Computed values

Formula, Space group, System, measured, Method, Remark, Result
hafnium tin oxide Hf3SnO8, I-42m, -, -, revTPSS, doubtful: it includes the strain energy of another functional's geometry, formation enthalpy -3.07 eV per atom
ZrSiO4 (zirconium silicate), P-6m2, -, -, HSE06, -, computed smallest valence-to-conduction band gap at the same k-point 6.347 eV
tetragonal barium peroxide, I4/mmm, -, -, PBEsol, -, electron effective mass m* 0.54 m_e
NiAl2, I4/mmm, -1% biaxial strain in the (001) plane, -, PBEsol, -, density of states within about 0.2 eV of the Fermi energy 0.268 states/eV per atom; Fermi-surface average of v_F 7.839 10⁵ m/s; E_strain 0.789 meV atom⁻¹; ⟨σ_∥⟩ (tension positive) -0.778 GPa
scandium lead tantalum oxide ScPb2TaO6, Pmm2, -, -, PBEsol, -, maximum first-shell bond length around lead 2.658 angstrom
scandium yttrium aluminum nitride Sc2Y2AlN5, R3m, (0001) in-plane biaxial strain of +0.75%, -, PET-OMAD-S (machine-learned potential), -, atomic volume 11.9 A^3/atom
intermetallic Au3CuSn4, Pmma, -, -, PBEsol, -, maximum first-shell bond length around copper 2.730 angstrom
SrPbTi2O6, Fm-3m, on the lattice of BaSrTi2O6, Pb0.5Sr0.5TiO3 (alloy): optical gap = 3.55 eV (film), RPBE, -, computed bandgap energy 1.78 eV
GeTe (germanium telluride), -, nanosheet, -, HSE06, -, computed bandgap energy 1.16 eV
lanthanum aluminum lutetium oxide La2AlLuO6, Pm, -, -, r²SCAN, -, computed smallest valence-to-conduction band gap at the same k-point 3.989 eV
HfZrSe4, -, sheet, -, HSE06, -, computed bandgap energy 0.98 eV
GeSi7, Pmm2, "+4.5% shear, axes [100] and [010]", -, HSE06, -, computed bandgap energy 0.80 eV
YSc2In3N6, P3m1, -, -, PBEsol, -, harmonic average of the effective mass of holes over crystal directions 0.408 m_e
ZrTaN2, P-6m2, -, -, PBE, -, atomic volume 11.3 A^3/atom
intermetallic Ta5Nb, Pmmm, -, -, LDA, -, atomic volume 17.6 A^3/atom
ilmenite-type zinc metagermanate, R-3, "+1% biaxial strain in (10-10), no Poisson relaxation", -, PBE, -, average nearest-neighbor distance ⟨d_NN⟩ 1.936 angstrom; shortest Zn nearest-neighbour distance 2.023 angstrom; maximum first-shell bond length around zinc 2.031 angstrom
copper indium aluminum oxide CuIn2Al3O8, Cm, (001) in-plane biaxial strain of +0.8%, -, MACE-MPA-0 (machine-learned potential), -, E_strain 1.024 meV atom⁻¹; ⟨σ_∥⟩ (tension positive) 1.808 GPa
tistarite (titanium(III) oxide), -, (10-10) in-plane biaxial strain of +1%, "unstrained Ti2O3 (D5_1 type (corundum), R-3c): a = 5.14, c = 13.58 Å; unstrained Ti2O3 (corundum type, R-3c): density = 4.58 g/cm³ (298 K)", PBE, -, lattice parameter c 14.16 angstrom; theoretical density 4.477 g/cm3; average nearest-neighbor distance ⟨d_NN⟩ 2.027 angstrom; shortest O nearest-neighbour distance 2.026 angstrom; maximum first-shell bond length around oxygen 2.090 angstrom; strain perpendicular to the (10-10) plane -0.916 %
1T-tungsten disulfide, -, -, -, PBE, -, density of states within about 0.2 eV of the Fermi energy 0.372 states/eV per atom; Fermi-surface average of v_F 4.455 10⁵ m/s
PbSi2C2Sn, P3m1, -2.4% uniaxial strain along [0001], -, rev-vdW-DF2, -, lattice parameter a 3.164 angstrom; lattice parameter c 22.61 angstrom; theoretical density 6.880 g/cm3; average nearest-neighbor distance ⟨d_NN⟩ 2.119 angstrom; shortest Sn nearest-neighbour distance 2.252 angstrom; maximum first-shell bond length around tin 2.332 angstrom
AgInBi2, Immm, +1% biaxial strain in the (001) plane, -, PBE, -, lattice parameter a 3.576 angstrom; b 4.725 angstrom; lattice parameter c 13.68 angstrom; theoretical density 9.206 g/cm3; average nearest-neighbor distance ⟨d_NN⟩ 3.023 angstrom; shortest Bi nearest-neighbour distance 3.083 angstrom
strontium copper nitride SrCu2N2, P2/m, (010) in-plane biaxial strain of +0.75%, -, PBE, -, atomic volume 14.5 A^3/atom
titanium chromium niobium nitride TiCrNb2N4, P3m1, P = 2.5 GPa, -, LDA, -, net magnetization 0.22 Bohr magnetons per atom
indium silver oxide InAgO, P4/mmm, -, -, rev-vdW-DF2, -, atomic volume 17.8 A^3/atom